First-principles data

compound	system	method	remark	result
a free-standing (011) film of 8 cation layers cut from polar orthorhombic (Pca21) Hf0.5Zr0.5O2	polar axis c, Hf and Zr in alternate planes, in-plane lattice relaxed, with areas as cut, bare, faces named by its polarization as cut	r2SCAN+rVV10	not checked against measurements; the film left that phase as it relaxed, and what it became depends on the search	out-of-plane distance between metal-ion layers 7 and 8, numbered from the positively poled face 1.093 Å
a free-standing (110) film of 16 cation layers cut from polar orthorhombic (Pca21) HfO2	polar axis c, bare	r2SCAN+rVV10	not checked against measurements	cation layer 7–8 spacing (surface layer = 1, avg. of both sides) 1.565 Å; cation layer 8–9 spacing (surface layer = 1, avg. of both sides) 2.048 Å
free-standing (101) slab of polar orthorhombic (Pca21) ZrO2 with 16 cation layers	polar axis c, bare, faces named by its polarization as cut	r2SCAN+rVV10	not checked against measurements; the film left that phase as it relaxed, and what it became depends on the search	out-of-plane distance between metal-ion layers 7 and 8, numbered from the positively poled face 1.815 Å; out-of-plane distance between metal-ion layers 8 and 9, numbered from the positively poled face 1.815 Å; out-of-plane distance between metal-ion layers 9 and 10, numbered from the positively poled face 1.815 Å; out-of-plane distance between metal-ion layers 10 and 11, numbered from the positively poled face 1.816 Å; out-of-plane distance between metal-ion layers 11 and 12, numbered from the positively poled face 1.809 Å; out-of-plane distance between metal-ion layers 12 and 13, numbered from the positively poled face 1.838 Å